Computed values

According to HSE06, a (110) film of Ca5PdAu4 (about 8 Å thick, with Ag for the outermost Au) has a calculated E$_{g}$ of 0.00 eV.

According to r2SCAN+D3(BJ), Hg substituting for Cd (site 1 of 3) in Cd6S5Se (P-4m2) (1 in 12) (remark: doubtful: it includes the strain energy of another functional's geometry) has a substitution energy E$_{sub}$ of 1.19 eV.

According to r2SCAN, manganese incorporated on the mercury sublattice (Mn$_{\mathrm{Hg}}$) in cinnabar-type mercury(II) oxide (substitution level 1/12) (remark: doubtful: the moment doesn't fit the electron count, so bands are partly filled on this k-mesh) has a total spin moment m$_{s}$ of the cell of 4.661 μB and a highest spin moment of any atom of 3.848 μB.

At the PBEsol level, Cr substituting for Mn in MnPt3 (P63/mmc) (16.7% Cr) shows a unit-cell parameter a of 5.458 Å, a c-axis lattice parameter of 4.503 Å, an average distance from the dopant site to its 12 nearest neighbors of 2.727 Å and a volumetric strain based on volume per atom of -0.426 %.

At the PBEsol level, titanium incorporated on the tantalum sublattice (Ti$_{\mathrm{Ta}}$) in ordered Ta$_{0.25}$Nb$_{0.75}$P (P1) (substitution level 1/4) shows a calculated electronic gap between occupied and empty levels of 0.000 eV.

According to HSE06, a neutral Zn vacancy (next to 3 S and 1 Se) in Hg2Zn2S3Se (Pm) (32-atom cell) (remark: doubtful) has a total spin moment m$_{s}$ of the cell of 0.249 μB and a highest spin moment of any atom of 0.145 μB.

According to SevenNet-0 (machine-learned potential), a neutral O vacancy in Zr3GaO (Cmcm) (30-atom cell, from the pure elements) has a formation energy E$_{f}$ of 5.89 eV.

At the PBEsol level, Cd$_{3}$Zn$_{3}$TeS$_{3}$Se$_{2}$ (Cm) shows a compression modulus of 60 GPa.

According to r2SCAN+D4, the (100) surface of Cu$_{3}$InSe$_{4}$ (I$\bar{4}$2m) (8.4 Å slab) has a calculated E$_{g}$ of 0.00 eV.

According to HSE06, VW$_{3}$ (Fm$\bar{3}$m) (remark: doubtful: it includes the strain energy of another functional's geometry) has an E$_{form}$ of -0.10 eV/atom.

According to PBEsol+D3(BJ)+SOC, an atomically thin sheet of AsSeCl (P3m1) (3-layer stack) (remark: doubtful) has an E$_{vac}$ − E$_{F}$ of 4.10 eV.

At the HSE06 level, the (101) surface of Ti$_{4}$FeZn (P4/mmm) (11.3 Å slab) shows a density of states within about 0.2 eV of the Fermi energy of 0.547 states/eV per atom.

According to HSE06, a neutral Al vacancy (4-fold site) in IrAl6Si2 (P31m) (27-atom cell) has a density of states within about 0.4 eV of the Fermi energy of 0.244 states/eV per atom.

At the PBEsol level, a neutral bismuth-on-lanthanum antisite (Bi$_{\mathrm{La}}$) (site 1 of 3) in La$_{7}$Bi$_{3}$N$_{2}$ (I4/mmm) (relative to the pure elements, supercell of 24 atoms) shows a formation energy E$_{f}$ of 0.37 eV.

At the PBEsol level, a (0001) slab of Pt$_{2}$Au (t$_{film}$ ≈ 14 Å, surface ∥ parent {111}_cubic, outermost Pt → Pd) shows a mean nearest-neighbour distance of 2.785 Å, an out-of-plane distance between the outermost atoms of 11.58 Å and a distance from a substituent to the closest unsubstituted atom of the slab of 2.803 Å.

According to BEEF-vdW, Be2Cd5GaSe8 (P1) (close pair) (remark: doubtful: it includes the strain energy of another functional's geometry) has a pair interaction energy E$_{int}$ (negative values indicate attraction) of -0.427 eV.